Calculated properties

Compound; Space group; Case; Theory; Remark; Result
Ag₄Zn₂Ga₅ (001) surface; C2/m; slab thickness = 18.9 Å; DFT-r2SCAN; -; DOS within ~0.2 eV of E_F 0.324 states/eV per atom
Ti₃WRu₄ (112̄0) surface; R3̄m; slab thickness = 4.3 Å; DFT-HSE06; -; DOS within ~0.2 eV of E_F 0.528 states/eV per atom
Na2ThAs2; P-3m1; (10-11) surface, 10.3 Å film; DFT-r2SCAN; -; conduction band minimum below the vacuum level 4.3 eV
MoN; P6₃/mmc; neutral nitrogen vacancy defect (VN), N-rich limit, 32-atom supercell; DFT-PBEsol; -; ΔE_f 1.8 eV
SnGe₄SiN₈; I4̄; germanium-site indium (InGe), site fraction 1/8; DFT-HSE06; -; "calculated largest energy gap near the Fermi level 1.324 eV; calculated energy separation between the highest filled and lowest empty states 1.321 eV; net magnetic moment of the simulation cell (spin only) 1 μ_B; maximum local spin moment 0.489 μ_B"
Ir5Co4; I4/mmm; -; DFT-r2SCAN; not the ground state; "DOS within ~0.4 eV of E_F 1.121 states/eV per atom; spin polarisation in the vicinity of the Fermi level -18.66 %; maximum local spin moment 1.973 μ_B"
FeW3; Fm-3m; (110) surface, 6.5 Å film; PET-OMat-S (machine-learned potential); -; surface energy γ 2.8 J/m2
K₂CdSiTe₄; -; (100) film, thickness t ≈ 13 Å (ordered-cell indices); HSE12s; -; conduction band minimum below the vacuum level 3.8 eV